First-principles data

crystal	symmetry	system	functional	remark	result
nitrided SiO2 on 4H-SiC(11-20)	-	C atom (bonded to 1 H at 1.11 Å and 3 Si at 1.94 to 1.99 Å; bonded to the added H; 6.9 Å into the 4H-SiC from the other interface) at interstitial H (charge +1; 7.3 Å into the 4H-SiC from the interface) in a stack	HSE06	one small model of the interface	q_C (IAO, ground state) -1.03 e
monoclinic Hf0.5Zr0.5O2, space group P21/c, with Mg on 6.25% and W on 6.25% of cation sites	-	zero pressure, one Hf14Zr14Mg2W2O64 SQS	HSE06 on r2SCAN+rVV10 geometries	not checked against measurements	highest occupied energy level vs. that of the polar Pca2_1 polymorph, aligned on the anions 0.01 eV; conduction band edge relative to that of the polar Pca21 phase, with levels aligned at the anions -0.11 eV
aqueous conversion of [Bi(C2O4)(OH)(H2O)3] (pentagonal pyramidal, singlet, ligand bound by 2 carboxyl O) to [Bi(C2O4)(OH)(H2O)] (seesaw, singlet, ligand bound by 2 carboxyl O)	-	balanced by liquid water; ligand, in any protonation state: oxalate	ωB97M-V/SMD//B3LYP-D4 with no outer waters	not checked against measurements	standard Gibbs free energy change at 25 °C -3.9 kJ mol⁻¹
antiferrodistortive TiSrO3	-	vacancy–La defect pair (V_{Ti}–La_{Sr}), charge -3, atom: O with 1 Ti at 1.80 Å, 1 La at 2.51 Å and 3 Sr at 2.52 to 2.84 Å, 2.1 Å from the defect	r2SCAN ΔSCF	such values missed their lab check	O 1s binding energy shift with respect to the corresponding site in the pristine bulk -0.47 eV; O 1s BE shift referenced to the mean over O sites in the pristine host -0.47 eV; initial-state O 1s binding-energy shift with respect to the corresponding site in the pristine crystal -0.47 eV; screening contribution to the O 1s binding-energy shift with respect to the corresponding site in the pristine crystal 0.00 eV
amorphous SiO2 with 1.4 free OH per nm²	-	one impact of a neutral 5 eV F atom, incident along the normal, on a line that passes 0.34 Å from O 0.6 Å below the top and 1.46 Å from Si 1.2 Å below the top, slab at 0 K, at the moment of the greatest force on the projectile	r2SCAN+rVV10 on r2SCAN geometries	not checked against measurements; one trajectory, not a mean; a learned potential made the glass	potential energy V (zero for the slab at rest with the projectile far away) 2.06 eV
substitutional As on the Si site at the Si-terminated NiSi2(111)/Ta-terminated WC-type TaN(0001) coincidence interface	-	A = 0.88 nm² per solute, coincidence lattice of 7:12 surface meshes, azimuthal rotation 10.9°, TaN strained by -1% and -1%	GGA-PBEsol	not checked against measurements; an idealized interface, with no sites tried inside the TaN	impurity segregation energy at the most favourable site with respect to a substitutional lattice site in bulk NiSi2 (negative = exothermic) -0.36 eV
gas-phase ligand exchange W((CH3)3CN)2(N(CH3)2)2 + SiH2Cl2 → W((CH3)3CN)2(N(CH3)2)Cl + SiH2ClN(CH3)2	-	-	PBE0-D3(BJ)//ωB97X-D3(BJ)	not checked against measurements	ΔrH(298 K) -47.2 kJ mol⁻¹
aqueous cleavage of the Si-O bond of Si(CF3)(OH)2-OSiH3 (a cluster model of a low-k film or a silane's monolayer) by acid hydrolysis with H3O⁺	-	microsolvated by 3 extra waters, 1 mol/L etchant, associative route	ωB97M-V/C-PCM//B3LYP-D4	this method missed its lab check; probably too high, as the hydronium must stay beside the bond	largest free energy barrier at 25 °C measured from the reactants or any preceding minimum 89.6 kJ mol⁻¹; per-bond log10 TST rate (rate in s⁻¹) for 1 M etchant at T = 25 °C -2.9
beta-Ga2O3	C2/m	S on O's site next to a vacancy of Ga, on the Ga site with 4 O neighbours at a mean 1.84 Å and the O site with 3 Ga neighbours at a mean 1.87 Å, net spin 0 μB at charge +3 and 1 μB at charge +2	HISS	it has rearranged away from the named sites; the same atoms are lower as another defect; one charge is never the lowest (negative U); the host also self-traps holes; such values missed their lab check	FWHM at 0 K of the luminescence from hole capture by a centre of charge +2 0.54 eV
Si(111):OH (1 ML OH on the top Si atoms) after substitution of 5.2 OH nm⁻² by Cl	-	removal of one surface atom as SiCl2(g), surface area of 1.15 nm² per cell	RPBE//r2SCAN+rVV10	not checked against measurements; an upper bound	lowest-energy removal cost among the sites examined, any ligands taken off the surface 4.24 eV
TiZrPb2O6	No. 160	Ru-on-Zr substitution	r²SCAN	the spin is unsure	on-site magnetic moment of Ru in the -1 charge state, integrated over the PAW sphere 0.81 μ_B
beryllium- and germanium-codoped wurtzite AlN, with 8.33% and 8.33% of cation sites occupied, respectively	-	stress-free, one Al40Be4Ge4N48 SQS, most favourable unconstrained ferroelectric reversal path identified in a cell of 48 f.u.	GGA-PBEsol	not checked against measurements	energy barrier to polarisation reversal, ΔEb 83.5 meV per formula unit
aqueous cleavage of the Si-O bond of Si(OH)3-OB(OH)2 (a cluster model of borosilicate glass) by HO2⁻ (keeping its O-O bond)	-	microsolvated by 3 extra waters, 1 mol/L etchant, associative route	B3LYP-D4/C-PCM	this method missed its lab check	Gibbs free energy increase at 25 °C between the two points that define the ωB97M-V barrier 66.6 kJ mol⁻¹
Cu_6 on clean Ge(100)-p(2×2) with buckled dimers	-	most stable structure located, not reacted with the substrate	GGA-PBEsol	the same calculation in r2SCAN+rVV10 missed its lab check; an atom lies within the surface; rests on an intact structure that is metastable against reacting with the surface	formation energy per atom with respect to bulk metal 0.65 eV; cluster binding energy per atom with respect to atoms in vacuum (> 0 if bound) 3.43 eV
Si_W+V_S defect complex in free-standing 2H-WS2 single layer	-	-	HSE06	such values missed their lab check	charge-state transition level (-/2-) referenced to the VBM 2.72 eV; charge-state transition level (-/2-) under the CBM -0.36 eV; vacuum-aligned ε(-1/-2) -3.40 eV
wurtzite Zn0.67Mg0.33O with 16.7% Sr on the cation sublattice	-	zero pressure, one Zn24Mg16Sr8O48 SQS	HSE06	not checked against measurements	longitudinal sound velocity v33^D 6.26 km s⁻¹
w-AlN	-	Ga–Ca defect pair (Ga_{Al}–Ca_{Al}), charge +1, spin 1, about C1 symmetry, nucleus: Al with 4 N at 1.85 to 1.93 Å, 1.93 Å from the atom with the most spin	DD-PBE0 on HSE06 geometries	-	quadrupole coupling constant CQ(²⁷Al) 9.17 MHz; Voronoi atomic spin population ρ -0.001 electrons
beryllium and germanium co-doped zinc blende GaN, 4.17 at.% Be and 4.17 at.% Ge on the cation sublattice	-	zero pressure, one Ga44Be2Ge2N48 SQS	r2SCAN+rVV10	-	average QTAIM atomic charge of Ga 1.65 e; average QTAIM atomic charge of Ge 2.06 e; average QTAIM atomic charge of Be 1.73 e; average QTAIM atomic charge of N -1.67 e
amorphous In-Zn-O with In:Zn = 1:3	-	O atom (bonded to 1 In and 3 Zn at 1.91 to 2.13 Å), quenched structure 6, no defects	HSE06 on r2SCAN geometries	such values missed their lab check; a learned potential made the glass	¹⁷O C_Q 1.81 MHz
rhombohedral Bi2Se3	-	Si at an interstitial site	HSE06 + a hydrogenic model with r2SCAN's band mass	a lower state may be missing; spin-orbit coupling matters here, and is left out; this method missed its lab check	charge-state transition level (2+/+) referenced to the VBM 0.84 eV; charge-state transition level (2+/+) under the CBM 0.00 eV; charge-state transition level (+/0) referenced to the VBM 0.84 eV; charge-state transition level (+/0) under the CBM 0.00 eV
amorphous mixed oxide of indium, gallium and zinc in the atomic proportions 1:3:6	-	Zn atom (bonded to 4 O at 1.89 to 2.09 Å), quenched structure 7, no defects	r²SCAN	such values missed their lab check; a learned potential made the glass; the sign means little, as η is near 1	nuclear quadrupole coupling constant C_Q of ⁶⁷Zn -26.5 MHz; ηQ 0.99
cubic Y2O3	Ia-3	Al on Y's site next to N on O's site, charge +2, C1 symmetry, local vibrational mode: the 2nd highest of 5, shared by the defect's Al and N	HSE06 at r2SCAN's lattice	its lab check passed, but had no case like this	harmonic wavenumber ν̃ 720 cm-1
amorphous Ga-Zn oxide (Ga:Zn = 5:1)	-	O atom (bonded to 1 Ga and 2 Zn at 1.78 to 1.97 Å), defect-free, quenched sample 6	HSE06 on r2SCAN geometries	such values missed their lab check; a learned potential made the glass	¹⁷O C_Q 5.13 MHz
gas-phase dissociative electron attachment e⁻ + Nb(NtBu)(OH) → Nb(NtBu) + OH⁻	-	-	CCSD(T)//ωB97X-D3(BJ)	not checked against measurements; a ground state's spin is unsure	thermodynamic energy threshold E_thr at 0 K 3.11 eV